Calculated properties

According to DFT (r2SCAN), Cu2Ga2Al (Pmmn) has a σ_abs/V for a small spherical nanoparticle in water at λ = 400–700 nm of 8.5 μm²/μm³ and a σ_abs/V for a small spherical nanoparticle in water at λ = 700–1350 nm of 3.5 μm²/μm³.
According to DFT (r2SCAN), BaNi12B6 (R-3m) has a σ_abs/V for a small spherical nanoparticle in water at λ = 400–700 nm of 19 μm²/μm³ and a σ_abs/V for a small spherical nanoparticle in water at λ = 700–1350 nm of 5.3 μm²/μm³.
At the DFT (r2SCAN) level, LaCu3P2 (C2/m) shows a σ_abs/V for a small spherical nanoparticle in water at λ = 400–700 nm of 12 μm²/μm³ and a σ_abs/V for a small spherical nanoparticle in water at λ = 700–1350 nm of 4.3 μm²/μm³.
According to DFT (r2SCAN), PtSe2 (Cmcm) has a σ_abs/V for a small spherical nanoparticle in water at λ = 400–700 nm of 12 μm²/μm³ and a σ_abs/V for a small spherical nanoparticle in water at λ = 700–1350 nm of 1.9 μm²/μm³.